According to r²SCAN+U, BiFe2SbO6 [Cmc21] has a shear modulus of 42 GPa and a Young's modulus of 104 GPa.
According to r²SCAN+U, MnO [P63/m] has a shear modulus of 14 GPa and a Young's modulus of 41 GPa. Experiment gives MnO (cubic, Fm-3m) a shear modulus of 66 GPa (polycrystal, 293 K, isotropic average from single-crystal data) and a Young's modulus of 173 GPa (293 K, polycrystal average from single-crystal data).
At the DFT (r2SCAN) level, Cs2AgSb [Cmcm] shows a shear modulus of 5 GPa and a Young's modulus of 14 GPa.
At the DFT (r2SCAN) level, Fe7Co8Sn [I4/mmm] shows a shear modulus of 108 GPa and a Young's modulus of 273 GPa.
At the DFT (r2SCAN) level, zinc-blende boron monoarsenide shows a shear modulus of 137 GPa and a Young's modulus of 310 GPa. As measured, it has a shear modulus of 128 GPa (zincblende, single crystal, averaged) and a Young's modulus of 388 GPa (cubic, single crystal).
According to DFT-PBEsol, Mn2GeC [P63/mmc] has a shear modulus of 84 GPa and a Young's modulus of 222 GPa.
According to r²SCAN+rVV10, RbBC8 [P-62m] has a shear modulus of 63 GPa and a Young's modulus of 154 GPa.
At the DFT (r2SCAN) level, Cr2Ge [P-3m1] shows a shear modulus of 46 GPa and a Young's modulus of 119 GPa.
According to DFT (r2SCAN), SrNi5 [P6/mmm] has a shear modulus of 59 GPa and a Young's modulus of 154 GPa.
At the DFT (r2SCAN) level, MgNi2Pd9Te2 [P4/mmm] shows a shear modulus of 46 GPa and a Young's modulus of 125 GPa.
At the DFT (r2SCAN) level, YFe2BeSi [I4mm] shows a shear modulus of 50 GPa and a Young's modulus of 130 GPa.
At the DFT (r2SCAN) level, Bi3ScO6 [R-3] shows a shear modulus of 36 GPa and a Young's modulus of 92 GPa.
At the DFT (r2SCAN) level, Ni2SbTe [P-6m2] shows a shear modulus of 48 GPa and a Young's modulus of 126 GPa.
At the DFT (r2SCAN) level, MgAl2S4 (magnesium thioaluminate) [Pmn21] shows a shear modulus of 22 GPa and a Young's modulus of 56 GPa.
According to r²SCAN+rVV10, InZr3F13 [R-3m] has a shear modulus of 21.3 GPa and a Young's modulus of 55.3 GPa.
According to DFT (r2SCAN), Pt2MnAl [I4/mmm] has a shear modulus of 79 GPa and a Young's modulus of 208 GPa.